Simulation summary

## trigonal ordered Cd<sub>0.125</sub>Hg<sub>0.375</sub>Zn<sub>0.5</sub>Se [P3m1, #156]
GGA-PBEsol results
remark: without LO-TO splitting
ω<sub>max</sub>(Γ): 226 cm^-1

## YNiCu [Pmma]
SevenNet-0 (machine-learned potential) results
remark: doubtful: it relaxed to a cell whose proportions differ from the given one's by over 8%; without LO-TO splitting
ω<sub>max</sub>(Γ): 208 cm^-1

## rhombohedral TiRuO<sub>3</sub> [R-3m, #166]
PET-OMat-S (machine-learned potential) results
remark: without LO-TO splitting
ω<sub>max</sub>(Γ): 730 cm^-1

## orthorhombic Cr<sub>5</sub>Fe<sub>3</sub> [Cmmm, #65]
LDA results
remark: doubtful; without LO-TO splitting
ω<sub>max</sub>(Γ): 347 cm^-1

## orthorhombic Hf<sub>2</sub>NbIn [Cmcm, #63]
GGA-PBEsol results
remark: without LO-TO splitting
ω<sub>max</sub>(Γ): 188 cm^-1

## tetragonal Ir<sub>8</sub>Cu [I4/mmm, #139]
GGA-PBEsol results
remark: without LO-TO splitting
ω<sub>max</sub>(Γ): 201 cm^-1

## PbSnZnS3 [I4mm]
GGA-PBEsol results
remark: without LO-TO splitting
ω<sub>max</sub>(Γ): 319 cm^-1

## orthorhombic Pb<sub>3</sub>Sn<sub>2</sub>SeTe<sub>4</sub> [Imm2, #44]
PET-MAD-S 1.6 (machine-learned potential) results
remark: without LO-TO splitting
ω<sub>max</sub>(Γ): 119 cm^-1

## cubic HfAgZn<sub>2</sub> [Fm-3m, #225]
GGA-PBEsol results
remark: without LO-TO splitting
ω<sub>max</sub>(Γ): 189 cm^-1

## InY2Pd3 [P4/mmm]
PET-OMat-S (machine-learned potential) results
remark: without LO-TO splitting
ω<sub>max</sub>(Γ): 171 cm^-1

## tetragonal ordered Hf<sub>0.5</sub>Ti<sub>0.5</sub>O<sub>2</sub> [P-42<sub>1</sub>m, #113], biaxial ε<sub>∥</sub> = +1%, (001) plane
GGA-PBEsol results
remark: without LO-TO splitting
ω<sub>max</sub>(Γ): 782 cm^-1

## Hg2Cd3S3Te2 [R3m]
GGA-PBEsol results
remark: without LO-TO splitting
ω<sub>max</sub>(Γ): 281 cm^-1

## rhombohedral ScB<sub>6</sub>As<sub>7</sub> [R3, #146]
GGA-PBEsol results
remark: without LO-TO splitting
ω<sub>max</sub>(Γ): 649 cm^-1

## tetragonal Sr<sub>3</sub>HfGeO<sub>7</sub> [I4mm, #107]
MACE-MPA-0+D3(BJ) (machine-learned potential) results
remark: without LO-TO splitting
ω<sub>max</sub>(Γ): 716 cm^-1

## tetragonal Ni<sub>7</sub>Al [I4/mmm, #139]
EAM (force field) results
remark: without LO-TO splitting
ω<sub>max</sub>(Γ): 338 cm^-1

## Bi2STeH2 [P-3m1]
SevenNet-l3i5 (machine-learned potential) results
remark: without LO-TO splitting
ω<sub>max</sub>(Γ): 750 cm^-1

## monoclinic Co<sub>8</sub>Pd<sub>3</sub> [C2/m, #12]
EAM (force field) results
remark: without LO-TO splitting
ω<sub>max</sub>(Γ): 267 cm^-1

## tetragonal MnCoZn<sub>2</sub> [I4/mmm, #139]
PET-OMat-S (machine-learned potential) results
remark: without LO-TO splitting
ω<sub>max</sub>(Γ): 254 cm^-1

## orthorhombic ordered Hf<sub>0.5</sub>Zr<sub>0.5</sub>OSe [Pmm2, #25], at 5 GPa
GGA-PBEsol results
remark: without LO-TO splitting
ω<sub>max</sub>(Γ): 533 cm^-1

## monoclinic ordered CsRbAuP<sub>0.5</sub>As<sub>0.5</sub> [Pm, #6]
PET-OMat-S (machine-learned potential) results
remark: without LO-TO splitting
ω<sub>max</sub>(Γ): 279 cm^-1

## monoclinic C<sub>32</sub>H<sub>16</sub>O<sub>6</sub> [P2<sub>1</sub>/c, #14]
HSE06+D3(BJ) results
remark: doubtful: the cell isn't fully relaxed; without LO-TO splitting
ω<sub>max</sub>(Γ): 3246 cm^-1

## rock-salt americium phosphide
r²SCAN results
remark: doubtful; without LO-TO splitting
ω<sub>max</sub>(Γ): 203 cm^-1

## trigonal ordered Hg<sub>0.25</sub>Zn<sub>0.75</sub>Se<sub>0.75</sub>Te<sub>0.25</sub> [P3m1, #156]
GGA-PBEsol results
remark: without LO-TO splitting
ω<sub>max</sub>(Γ): 221 cm^-1

## tetragonal Pt<sub>2</sub>CoAl<sub>3</sub> [P4/mmm, #123]
PET-OMat-S (machine-learned potential) results
remark: without LO-TO splitting
ω<sub>max</sub>(Γ): 344 cm^-1